DFT results

## SrMg$_{2}$F$_{6}$ (11$\bar{2}$0) surface [P$\bar{3}$1m], 10.5 Å thick film
DFT (LDA) results
CBM depth below vacuum: 2.80 eV

## Ba$_{2}$NbN$_{3}$ (001) surface [C2/c], 6.6 Å thick film
r2SCAN+D3(BJ) results
CBM depth below vacuum: 1.35 eV

## HfTi$_{2}$GeO$_{8}$ (010) surface [Immm], 9.7 Å thick film
r2SCAN+D3(BJ)-ATM results
CBM depth below vacuum: 5.69 eV

## perovskite-type CdGeO$_{3}$ (001) surface, 10.5 Å thick film
HSEsol+SOC results
CBM depth below vacuum: 4.98 eV

## Pb$_{2}$CdSSe$_{2}$ (010) surface [Imm2], 8.9 Å thick film
DFT-HSE06 results
CBM depth below vacuum: 3.31 eV

## Mg2Pb3S3Se2 [R3m], (11-20) surface, 8.1 Å film
HISS+SOC results
remark: doubtful: the cells may differ in a second way, such as a distortion that only some of them made, so their differences needn't come from the stated change
CBM depth below vacuum: 3.33 eV

## CsBr, (10-10) film, about 13 Å thick, with K for the outermost Cs
DFT (LDA) results
CBM depth below vacuum: 1.51 eV

## PbBiO$_{2}$F (001) surface [P2$_{1}$/m], 14.4 Å thick film
HISS results
CBM depth below vacuum: 1.82 eV

## InAlN$_{2}$ (010) surface [Pna2$_{1}$], 16.6 Å thick film
HSEsol results
CBM depth below vacuum: 3.80 eV

## MgZn$_{2}$S$_{2}$Se (100) surface [Imm2], 7.8 Å thick film
r2SCAN+D3(BJ) results
CBM depth below vacuum: 3.23 eV

## Hg2ZnTe3 [P3m1], (11-20) surface, 9.0 Å film
OFR2 results
CBM depth below vacuum: 4.03 eV

## MgZn$_{4}$Se$_{5}$ (100) surface [I$\bar{4}$], 18.0 Å thick film
DFT-PBEsol results
CBM depth below vacuum: 4.62 eV

## Mg2MnCl6, sheet
DFT (LDA) results
CBM depth below vacuum: 4.91 eV

## alpha-NaVO$_{3}$ (110) surface [C2/c], 13.8 Å thick film
DFT-r2SCAN results
CBM depth below vacuum: 4.04 eV

## Bi$_{2}$Te$_{2}$Se (010) surface [P2$_{1}$/m], 10.8 Å thick film
HSE12s results
remark: doubtful: the cell's symmetry or starting geometry may have kept it from a lower structure
CBM depth below vacuum: 4.83 eV

## Mg$_{2}$Cd$_{3}$Te$_{5}$ (11$\bar{2}$0) surface [R3m], 9.2 Å thick film
PBEsol+D3 results
CBM depth below vacuum: 3.62 eV